| Crystal | Space group | Case | Theory | Remark | Result |
|---|---|---|---|---|---|
| ScInF₄ | C2/c | mercury substituting for indium, 1 in 6 | DFT (PBEsol) | - | net spin magnetization integrated over the cell 1 μB; largest atomic spin magnetic moment 0.216 μB |
| Na2GaI3 | Immm | S substituting for I (site 2 of 2), 1 in 27 | DFT (PBEsol) | - | net spin magnetization integrated over the cell 0.962 μB; largest atomic spin magnetic moment 0.092 μB |
| SrCaO2 | P4/mmm | N substituting for O (next to 2 Ca and 4 Sr), 1 in 16 | HSE06 hybrid DFT | - | net spin magnetization integrated over the cell 1 μB; largest atomic spin magnetic moment 0.850 μB |
| NiSe₂ | - | bromine substituting for selenium in a sheet, 3.12% Br | DFT (PBEsol) | doubtful | net spin magnetization integrated over the cell 0.500 μB; largest atomic spin magnetic moment 0.087 μB |
| InSnVBr₆ | P312 | chlorine substituting for bromine, 1 in 18 | HLE17 | - | net spin magnetization integrated over the cell 6 μB; largest atomic spin magnetic moment 2.556 μB |
| In₄GaAl₃N₈ | Pm | neutral indium vacancy defect (site 4 of 4), 32-atom cell | r2SCAN meta-GGA | - | net spin magnetization integrated over the cell 3 μB; largest atomic spin magnetic moment 0.615 μB |
| Mn₂FeGe₃ | Cmmm | neutral germanium vacancy defect (site 1 of 2), 36-atom cell | HSE06 hybrid DFT | doubtful | net spin magnetization integrated over the cell 51.07 μB |
| HgMnF6 | R-3 | neutral Mn vacancy, 32-atom cell | DFT-LDA | doubtful: the moment doesn't fit the electron count, so bands are partly filled on this k-mesh | net spin magnetization integrated over the cell 6.791 μB; largest atomic spin magnetic moment 2.645 μB |
| InAl5As6 | C2 | neutral As interstitial, 48-atom cell | DFT (PBEsol) | doubtful: the moment doesn't fit the electron count, so bands are partly filled on this k-mesh | net spin magnetization integrated over the cell 0.741 μB; largest atomic spin magnetic moment 0.115 μB |
| Cu₂MoSe₄ | - | vanadium substituting for molybdenum in a sheet, 1 in 4 | r2SCAN meta-GGA | doubtful | net spin magnetization integrated over the cell 0.500 μB; largest atomic spin magnetic moment 0.064 μB |
| chalcopyrite MgSiP₂ | - | rhenium substituting for magnesium, 6.25% Re | HSE06 hybrid DFT | - | net spin magnetization integrated over the cell 1 μB; largest atomic spin magnetic moment 0.512 μB |
| CaTiGeO5 | C2/c | P substituting for O (next to 1 Ge), 1 in 20 | DFT (PBEsol) | - | net spin magnetization integrated over the cell 1 μB; largest atomic spin magnetic moment 0.314 μB |
| W₂MoVTe₈ | P3m1 | antimony substituting for tellurium (site 3 of 8), 1 in 24 | rVV10 | doubtful: the moment doesn't fit the electron count, so bands are partly filled on this k-mesh | net spin magnetization integrated over the cell 2.875 μB; largest atomic spin magnetic moment 0.975 μB |
| gamma-Si3N4 | Fd-3m | Mg substituting for Si (6-fold site), 16.7% Mg | TPSS | - | net spin magnetization integrated over the cell 1.991 μB; largest atomic spin magnetic moment 0.236 μB |
| Cd₂HgSe₃ | P2₁ | neutral mercury vacancy defect, 24-atom cell | r2SCAN meta-GGA | doubtful: the moment doesn't fit the electron count, so bands are partly filled on this k-mesh | net spin magnetization integrated over the cell 0.562 μB; largest atomic spin magnetic moment 0.108 μB |
| CsVI₃ | P6₃/mmc | neutral vanadium vacancy defect, 30-atom cell | r2SCAN meta-GGA | not the ground state | net spin magnetization integrated over the cell 13 μB; largest atomic spin magnetic moment 2.648 μB |
| α-FeSO₄ | - | neutral iron vacancy defect, 36-atom cell | DFT-LDA | - | net spin magnetization integrated over the cell 22 μB; largest atomic spin magnetic moment 3.738 μB |
| Li₄OsH₆ | R3̄c | cobalt substituting for osmium, 1 in 4 | r2SCAN meta-GGA | - | net spin magnetization integrated over the cell 1 μB; largest atomic spin magnetic moment 0.634 μB |
| Cu₃N | Pm3̄m | molybdenum substituting for copper, 1 in 24 | r2SCAN meta-GGA | doubtful: the moment doesn't fit the electron count, so bands are partly filled on this k-mesh | net spin magnetization integrated over the cell 1.146 μB; largest atomic spin magnetic moment 0.569 μB |
| GdAlO₃ perovskite | Pnma | arsenic substituting for aluminum, 1 in 8 | DFT (PBEsol) | - | net spin magnetization integrated over the cell 56 μB; largest atomic spin magnetic moment 6.863 μB |
| ScNbO₄ | Pnc2 | hafnium substituting for niobium, 1 in 4 | DFT (PBEsol) | - | net spin magnetization integrated over the cell 1 μB; largest atomic spin magnetic moment 0.189 μB |
| SbBrCl₃ | P1 | neutral bromine vacancy defect (site 1 of 2), 30-atom cell | r2SCAN+D4 | - | net spin magnetization integrated over the cell 1 μB; largest atomic spin magnetic moment 0.198 μB |
| Tl₂CuNiF₆ | P4/mmm | neutral fluorine vacancy defect (next to 1 Cu and 1 Ni), 30-atom cell | HSE06 hybrid DFT | not the ground state | net spin magnetization integrated over the cell 8 μB; largest atomic spin magnetic moment 1.802 μB |
| CaCoF₅ | C2/c | neutral cobalt self-interstitial, 28-atom cell | DFT (PBEsol) | not the ground state | net spin magnetization integrated over the cell 17 μB; largest atomic spin magnetic moment 2.914 μB |
| paratellurite (TeO₂) | - | bromine substituting for oxygen, 1 in 16 | DFT (PBEsol) | - | net spin magnetization integrated over the cell 0.969 μB; largest atomic spin magnetic moment 0.136 μB |
| Ba₂CdPoO₆ | Fm3̄m | arsenic substituting for polonium, 1 in 4 | DFT-LDA | doubtful | net spin magnetization integrated over the cell 0.000 μB; largest atomic spin magnetic moment 0.000 μB |
| BaMnAl₃ | Pm3̄m | neutral aluminum vacancy defect, 40-atom cell | DFT (PBEsol) | doubtful | net spin magnetization integrated over the cell 2.565 μB; largest atomic spin magnetic moment 1.711 μB |
| CaY2O4 | Cmcm | V substituting for Y, 1 in 8 | r2SCAN meta-GGA | - | net spin magnetization integrated over the cell 2 μB; largest atomic spin magnetic moment 1.600 μB |
| wurtzite ZnSe | P6₃mc | manganese substituting for zinc, 1 in 18 | LMBJ | - | net spin magnetization integrated over the cell 5 μB; largest atomic spin magnetic moment 4.239 μB |
| B₆P₂AsSb₃ | P3m1 | neutral antimony vacancy defect (site 1 of 3), 48-atom cell | DFT-LDA | - | net spin magnetization integrated over the cell 0.941 μB; largest atomic spin magnetic moment 0.587 μB |
| RbNbAsO₅Cl | P4/nmm | neutral chlorine vacancy defect, 36-atom cell | DFT (PBEsol) | doubtful: the moment doesn't fit the electron count, so bands are partly filled on this k-mesh | net spin magnetization integrated over the cell 0.862 μB; largest atomic spin magnetic moment 0.195 μB |
| thortveitite-type Sc₂Ge₂O₇ | - | lithium substituting for germanium, 25% Li | DFT (PBEsol) | - | net spin magnetization integrated over the cell 3 μB; largest atomic spin magnetic moment 0.709 μB |